First-principles data

| formula | symmetry | case | functional | result | measured |
|---|---|---|---|---|---|
| dihafnium nitride | P4₂/mnm | - | SCAN | DOS within ~0.2 eV of EF 0.410 states/eV per atom | - |
| IrPtP₂F₂ | P3m1 | pressurized to 1.5 GPa | r2SCAN+rVV10 | DOS within ~0.2 eV of EF 0.497 states/eV per atom | - |
| manganese bismuth | P6₃/mmc | - | PBEsol | DOS within ~0.2 eV of EF 0.495 states/eV per atom; average electron speed at the Fermi level 5.279 10⁵ m/s; near-EF spin polarization 1.72 %; largest on-site spin moment 3.450 μ_B | ordered moment = 3.95 μB (NiAs type, for Mn, neutron diffraction) |
| NbMoS4 | P-6m2 | +1.5% biaxial strain in the (0001) plane | PBE | DOS within ~0.2 eV of EF 0.441 states/eV per atom | - |